Computed values

Crystal; Symmetry; System; Theory; Remark; Result
SiBrI3 adsorbed on Si-terminated Mo5Si3(110); -; -; detailed balance with unit sticking on RPBE//rev-vdW-DF2; the same calculation in rev-vdW-DF2 missed its lab check on binding energies; "log10 of the desorption rate constant in s⁻¹ at 200 °C 11.3; log10 of the desorption rate constant in s⁻¹ at 300 °C 12.4; log10 of the desorption rate constant in s⁻¹ at 400 °C 13.1"
cubic MgO; Fm3̄m; F–H complex (F_O–Hᵢ), charge +1, spin 1/2, about C3v symmetry, nucleus: F with 1 H at 1.98 Å and 3 Mg at 2.05 Å, part of the defect, 1.98 Å from the atom with the most spin; hybrid DFT (HSE06); "this charge is never the stable one; in a test radical the isotropic part was over 25% off the all-electron value"; "¹⁹F isotropic hyperfine interaction A_iso 537 MHz; anisotropic hf coupling A_aniso of ¹⁹F (A∥ = A_iso + 2A_aniso) 92.6 MHz"
bare rutile SnO2(110); -; ordered monolayer of the phosphonic acid C11H25O4P (R-PO(OH)2 → RPO3H* + H*, R = 11-hydroxyundecyl, H* on a surface anion), 2.33 molecules per nm², 1 per cell; r²SCAN+rVV10 on rev-vdW-DF2 geometries; "not checked against measurements; sensitive to the slab's thickness; protons moved, so the layer isn't quite the equation's product"; per-molecule reaction energy ΔE_r (from the uncoated surface and gaseous reactant, ΔE_r < 0 favorable) -5.15 eV
cuprite Cu₂O; -; H interstitial defect, spin-polarized, total moment 1 μB at charge state 0 and 0 μB at charge state -1, not the lowest-energy structure but a metastable one at charge state -1; DD-r²SCAN; such values missed their lab check; "relaxation energy in charge state 0, from the equilibrium geometry of charge state -1 0.16 eV; Huang–Rhys S of the final charge state 0 after a vertical transition at the geometry of charge state -1 7.7; effective vibrational quantum ħΩ at charge 0 along the generalized coordinate Q between charge states 0 and -1 17 meV; relaxation energy in charge state -1, from the equilibrium geometry of charge state 0 0.14 eV; Huang–Rhys S of the final charge state -1 after a vertical transition at the geometry of charge state 0 7.6; effective vibrational quantum ħΩ at charge -1 along the generalized coordinate Q between charge states 0 and -1 15 meV"
wurtzite AlN; -; Si–Zr complex (Si_Al–Zr_Al), charge 0, spin 1, about C1 symmetry, nucleus: N with 1 Si at 1.71 Å, 2 Al at 1.86 to 1.92 Å and 1 Zr at 2.18 Å, 2.18 Å from the atom with the most spin; PBEsol on HSE06 geometries; -; "¹⁴N isotropic hyperfine coupling constant 2.36 MHz; nitrogen-14 anisotropic hyperfine parameter (A∥ − a)/2 0.98 MHz; integrated spin magnetization in the atom's Voronoi volume 0.092 electrons"
bare monoclinic-phase HfO₂ (1̄11) substrate; -; N atom (bonded to 3 F, and to Hf of the surface) of intact adsorbed NF3, adsorbate coverage of 0.76 per nm²; r²SCAN ΔSCF on r²SCAN+rVV10 geometries; "not checked against measurements; at best metastable, as a reacted form is lower"; ΔBE_initial(N 1s) vs. N bonded to 3 F in NF₃(g) 1.05 eV
HCOOH* dissociation into COOH* + H* on the Rh(211) surface at an acac coverage of 1.7 nm⁻²; -; 1.78 nm² cell, acac: acetylacetonate; harmonic transition-state theory on rev-vdW-DF2; "this method missed its lab check on clean surfaces' barriers; any barrier to entering the layer is left out; no saddle, as the path falls straight to the products"; common logarithm of the reaction probability per surface collision from the gas phase at 300 °C, layer blocking not included 0.0
the reaction AlH(CH3)2Cl* → Al(CH3)2Cl* + H* on Al/Cu-terminated θ-CuAl2(101); -; -; harmonic transition-state theory on rev-vdW-DF2; "this method missed its lab check on barriers; a bond is so stretched that an adsorbate may be little more than its pieces; no saddle was found on the path"; "log₁₀ of the forward rate constant k_f (s⁻¹) at 200 °C 10.3; log₁₀ of the forward rate constant k_f (s⁻¹) at 300 °C 10.9; log₁₀ of the forward rate constant k_f (s⁻¹) at 400 °C 11.3"
aqueous cleavage of the Si-Si bond of Si(OH)-Si at a corner of a ten-atom cage cut from silicon and capped with H, as on a (111) face (a cluster model of silicon) by water (helped by H3PO4); -; microsolvated by 3 extra waters, 1 mol/L etchant, associative route, not the most favorable path found; ωB97M-V/SMD//B3LYP-D4; "this method missed its lab check; the vibrations don't confirm a saddle"; Gibbs energy of activation at 25 °C taken as the largest increase from the reactants or any preceding minimum 112.2 kJ mol⁻¹
amorphous In-Ga-Zn-O (In:Ga:Zn = 1:3:2); -; O atom (bonded to 2 Ga and 1 Zn at 1.82 to 1.98 Å), undefected host, quenched structure no. 8; DFT (r2SCAN); "such values missed their lab check; a learned potential made the glass"; "¹⁷O NMR quadrupolar coupling parameter C_Q 5.40 MHz; EFG tensor asymmetry 0.38"
amorphous In-Ga-Zn-O (In:Ga:Zn = 1:4:1); -; In atom (bonded to 5 O at 2.01 to 2.19 Å), undefected host, quenched structure no. 3; HSE06 on r²SCAN geometries; "such values missed their lab check, which had only other elements; a learned potential made the glass"; ¹¹⁵In NMR quadrupolar coupling parameter C_Q 298 MHz
atomic Al adsorbed on Al/Rh-terminated RhAl(110) precovered with 15.8 Al per nm²; -; 1.01 nm² surface supercell; rev-vdW-DF2; "this method missed its lab check on clean surfaces; the surface itself rearranges"; "formation energy referenced to solid Al 0.55 eV; adsorption energy relative to that on the clean surface (positive = destabilized) 1.15 eV"